First-principles data

PBE gives Mg6As2BiSb (Fmm2) a unit-cell edge length a of 8.846 angstrom, a cell parameter along the b axis of 9.359 angstrom and a cell length c of 13.24 angstrom. PBEsol gives the (100) surface of C54 TiSi2 (Fddd) (3.6 Å film) a vacuum work function of 3.95 eV. In experiments on TiSi2 (Fddd), the work function is 4 eV. r²SCAN+D3(BJ) gives the neutral point defect Va_Se (next to 1 Hf and 2 Ti) in Hf2TiSe6 (hafnium titanium selenide) (No. 12) (27 atoms per supercell) an electronic DOS in a window of about ±0.4 eV centered on the Fermi energy of 0.365 states/eV per atom. PBE predicts that A15 Cr3Ge has an electronic DOS in a window of about ±0.4 eV centered on the Fermi energy of 0.759 states/eV per atom. r2SCAN predicts that PdAuSn8 intermetallic (No. 5) has an electronic DOS in a window of about ±0.4 eV centered on the Fermi energy of 0.368 states/eV per atom. PBEsol predicts that the neutral point defect Se_Te in ordered Cd0.5Zn0.5Se0.5Te0.5 (No. 160) (28 atoms per supercell) has an average outward relaxation of the first-neighbor shell around the defect of -0.130 angstrom and a displacement d_max of the most displaced host atom of 0.132 angstrom. LDA predicts that the (110) Al3PN2 surface (No. 36) (10.1 Å thick film) has an ionisation energy of 5.84 eV. PBE+D3(BJ) predicts that ordered Hg0.5Mg0.5S (No. 156) has a directionally averaged hole effective mass (harmonic mean) of 0.317 m_e. PBEsol predicts that Cu substituting for Fe in NaFeAs (P4/nmm) (25% Cu) (remark: doubtful: the cells may be in different spin or electronic states, so their differences needn't come from the stated change) has an electronic DOS in a window of about ±0.4 eV centered on the Fermi energy of 0.575 states/eV per atom, a spin polarisation of the electronic states near the Fermi level of -20.02 %, a cell spin magnetic moment of 2.477 Bohr magnetons and a maximum site-projected spin moment of 1.976 Bohr magnetons. PBEsol gives the point defect C_N (next to 4 Nb and 2 Ta) in ordered Ta0.5Nb0.5N (No. 25) (x_C = 25%) an electronic DOS in a window of about ±0.4 eV centered on the Fermi energy of 0.337 states/eV per atom. WC gives the (110) bcc V surface (12.7 Å thick film) (remark: doubtful: it includes the strain energy of another functional's geometry) a surface energy γ of 2.59 J m-2. Measurements on V (bcc, Im-3m) find a mean surface energy of 2.5 J/m². rev-vdW-DF2 predicts that BaPbN2C2S2Cl2 (No. 6) has a density of 4.061 g/cm3, a ⟨d_NN⟩ of 1.975 angstrom, a unit-cell edge length a of 5.797 angstrom, a cell parameter along the b axis of 4.460 angstrom, a cell length c of 8.539 angstrom and a cell angle beta (conventional cell) of 100.2 degrees. PBEsol predicts that the (11-20) ordered In0.5Al0.5P surface (No. 156) (14.0 Å thick film) has an EA of 4.11 eV. PET-OMat-S (machine-learned potential) predicts that the (0001) facet of Ir2Ni intermetallic (No. 164) (19.2 Å thick film) has a surface energy γ of 2.01 J m-2. PBEsol predicts that Lu8Te (lutetium telluride) (No. 189) (remark: doubtful: it includes the strain energy of another functional's geometry) has a heat of formation of -0.27 eV/atom. r2SCAN gives In substituting for Sn (site 2 of 2) in Sn2Si3Ge5 (Cm) (1 in 6) (remark: doubtful: it includes the strain energy of another functional's geometry) a substitution energy E_sub of 0.14 eV.